Computed values

r²SCAN-D4//ωB97X-D3(BJ) predicts that gaseous MgCp(SiMe3) (name: (cyclopentadienyl)(trimethylsilyl)magnesium) (remark: not checked against measurements) has a first vertical ionization energy of 7.65 eV and an adiabatic ionization energy of 6.97 eV. CCSD(T)//ωB97X-D3(BJ) gives gaseous TaCl4(OSiH3) (name: tetrachloro(siloxo)tantalum) (remark: not checked against measurements) a first vertical ionization energy of 10.94 eV, an adiabatic ionization energy of 9.89 eV, a vertical EA of 1.95 eV, an AEA of 2.31 eV and a vertical photodetachment energy of the anion of 2.64 eV. PBE0-D3(BJ)//ωB97X-D3(BJ) predicts that gaseous YH(NMe2)2 (name: bis(dimethylamido)hydridoyttrium) (remark: not checked against measurements) has a first vertical ionization energy of 7.37 eV, an adiabatic ionization energy of 7.06 eV, a vertical EA of 0.27 eV, an AEA of 0.50 eV and a vertical photodetachment energy of the anion of 0.71 eV. r²SCAN-D4//ωB97X-D3(BJ) predicts that gaseous Sc(NCO)3 (name: tris(isocyanato)scandium) (remark: not checked against measurements; this method's vertical and adiabatic electronic energies are in an impossible order, so at least one is poor) has a first vertical ionization energy of 9.83 eV and an adiabatic ionization energy of 9.93 eV. r²SCAN-D4//ωB97X-D3(BJ) gives gaseous Cu(hfac)2 (name: bis(hexafluoroacetylacetonato)copper) (remark: not checked against measurements) a first vertical ionization energy of 9.23 eV, an AEA of 2.72 eV and a vertical photodetachment energy of the anion of 3.80 eV. CCSD(T)//ωB97X-D3(BJ) gives gaseous BMe2(NHtBu) (name: (tert-butylamino)dimethylborane) a first vertical ionization energy of 9.41 eV. PBE0-D3(BJ)//ωB97X-D3(BJ) gives gaseous CrO2(OH)(OtBu) (name: (tert-butoxo)(hydroxo)dioxochromium) (remark: not checked against measurements; the double hybrid and the other functionals disagree) a first vertical ionization energy of 10.31 eV, a vertical EA of 1.84 eV, an AEA of 2.70 eV and a vertical photodetachment energy of the anion of 3.62 eV. ωB97M-V//ωB97X-D3(BJ) gives gaseous CoH(cod) (name: (1,5-cyclooctadiene)hydridocobalt) (remark: not checked against measurements; a ground state's spin is unsure) a first vertical ionization energy of 6.63 eV. B2GP-PLYP-D3(BJ)//ωB97X-D3(BJ) predicts that gaseous SePh2 (name: diphenylselenium) (remark: not checked against measurements) has a first vertical ionization energy of 7.67 eV and an adiabatic ionization energy of 7.54 eV. CCSD(T)//ωB97X-D3(BJ) predicts that gaseous Sc(NMe2)2(OH) (name: bis(dimethylamido)(hydroxo)scandium) (remark: not checked against measurements) has a first vertical ionization energy of 7.82 eV, an adiabatic ionization energy of 7.27 eV, an AEA of 0.28 eV and a vertical photodetachment energy of the anion of 0.57 eV. CCSD(T)//ωB97X-D3(BJ) gives gaseous GeCl3(SMe) (name: trichloro(methanethiolato)germane) (remark: not checked against measurements) a first vertical ionization energy of 9.90 eV, an adiabatic ionization energy of 9.46 eV, a vertical EA of 0.28 eV, an AEA of 1.47 eV and a vertical photodetachment energy of the anion of 3.19 eV. ωB97M-V//ωB97X-D3(BJ) gives gaseous Y(NHMe)3 (name: tris(methylamido)yttrium) (remark: not checked against measurements) a first vertical ionization energy of 7.90 eV, an adiabatic ionization energy of 7.31 eV, an AEA of 0.16 eV and a vertical photodetachment energy of the anion of 0.46 eV. PBE0-D3(BJ)//ωB97X-D3(BJ) predicts that gaseous PtCpMe3 (name: (cyclopentadienyl)trimethylplatinum) (remark: not checked against measurements) has a first vertical ionization energy of 7.86 eV, an adiabatic ionization energy of 7.57 eV, an adiabatic EA with rearrangement of the anion of 0.31 eV and an anion VDE (rearranged anion structure) of 2.70 eV. PBE0-D3(BJ)//ωB97X-D3(BJ) predicts that gaseous SeH(NHtBu) (name: (tert-butylamido)hydridoselenium) (remark: not checked against measurements) has a first vertical ionization energy of 8.75 eV, an adiabatic electron affinity (optimised anion fragmented but still loosely held together) of 0.43 eV and an anion vertical detachment energy (anion consists of loosely bound fragments) of 2.57 eV. PBE0-D3(BJ)//ωB97X-D3(BJ) gives gaseous La(allyl)3 (name: tris(allyl)lanthanum) (remark: not checked against measurements) a first vertical ionization energy of 6.98 eV, an adiabatic ionization energy of 6.73 eV, an AEA of 0.40 eV and a vertical photodetachment energy of the anion of 0.50 eV. CCSD(T)//ωB97X-D3(BJ) predicts that gaseous Co(EtCp)H (name: (ethylcyclopentadienyl)hydridocobalt) (remark: not checked against measurements) has a first vertical ionization energy of 8.16 eV, an adiabatic ionization energy (AIE) including structural rearrangement of the cation of 7.30 eV, a vertical EA of 0.96 eV, an AEA of 1.14 eV and a vertical photodetachment energy of the anion of 1.15 eV. ωB97M-V//ωB97X-D3(BJ) predicts that gaseous Zr(NHMe)(NMe2)3 (name: tris(dimethylamido)(methylamido)zirconium) (remark: not checked against measurements) has a first vertical ionization energy of 7.46 eV and an adiabatic ionization energy of 6.80 eV. PBE0-D3(BJ)//ωB97X-D3(BJ) predicts that gaseous PdCl2(tmeda) (name: dichloro(tetramethylethylenediamine)palladium) (remark: not checked against measurements) has a first vertical ionization energy of 8.07 eV, an adiabatic ionization energy of 7.94 eV, a vertical EA of 0.36 eV, an AEA of 1.26 eV and a vertical photodetachment energy of the anion of 2.16 eV. r²SCAN-D4//ωB97X-D3(BJ) predicts that gaseous S(OEt)2 (name: diethoxosulfur) (remark: not checked against measurements) has a first vertical ionization energy of 8.23 eV, an adiabatic ionization energy of 7.65 eV, an AEA of 0.40 eV and a vertical photodetachment energy of the anion of 2.34 eV. r²SCAN-D4//ωB97X-D3(BJ) predicts that gaseous Te(NH2)(OtBu) (name: amido(tert-butoxo)tellurium) (remark: not checked against measurements) has a first vertical ionization energy of 7.78 eV, an adiabatic ionization energy of 7.38 eV, an AEA of 0.85 eV and a vertical photodetachment energy of the anion of 2.07 eV. B2GP-PLYP-D3(BJ)//ωB97X-D3(BJ) gives gaseous Pd(OH)(hfac) (name: (hexafluoroacetylacetonato)(hydroxo)palladium) (remark: not checked against measurements) a first vertical ionization energy of 9.71 eV, an adiabatic ionization energy of 9.46 eV, a vertical EA of 2.38 eV and an AEA of 2.87 eV. CCSD(T)//ωB97X-D3(BJ) gives gaseous SnMe2(tBu) (name: (tert-butyl)dimethyltin) (remark: not checked against measurements) a first vertical ionization energy of 7.00 eV, an adiabatic ionization energy of 6.22 eV, a vertical EA of 1.11 eV, an AEA of 1.74 eV and a vertical photodetachment energy of the anion of 2.10 eV.